- trigonal intermetallic CaLaPd2Cu2 (P-3m1, No. 164): r2SCAN zz component of the Cu electric-field-gradient tensor in its principal axis system 5.12 ×10²¹ V/m², η_Q(Cu) 0.00, magnitude of C_Q(Cu) 27.2 MHz, highest zero-field quadrupole resonance frequency of the Cu nuclei 13.6 MHz
- triclinic strontium iron oxide Sr12Fe8O27 (P-1, No. 2): r2SCAN+U ΔE_f -2.44 eV atom⁻¹
- TaW (Pm-3m): r2SCAN NN Ta–W separation 2.79 angstrom
- Ni4PtZn3 (Pmma): r2SCAN nickel 3d occupation number per atom 9.0, E_F-referenced center of mass of the occupied Ni 3d partial DOS -1.63 eV, platinum 5d occupation number per atom 9.2, E_F-referenced center of mass of the occupied Pt 5d partial DOS -3.75 eV, zinc 3d occupation number per atom 10, E_F-referenced center of mass of the occupied Zn 3d partial DOS -7.40 eV
- Rb4MoF10 (Cm): r2SCAN NN Mo–F separation 1.90 angstrom, NN Rb–F separation 2.60 angstrom
- tetragonal strontium tantalum iridium germanide Sr2TaIr4Ge3 (P-4m2, No. 115): r2SCAN L* 71, CIE a* 10, b* coordinate in CIELAB colour space -1, C* 10
- hexagonal V4ZnC2Sb (P-6m2, No. 187): r2SCAN volume 12.8 Å^3/atom
- C9H4BrNS3 (C2/c): r2SCAN+rVV10 ΔE_f 0.20 eV atom⁻¹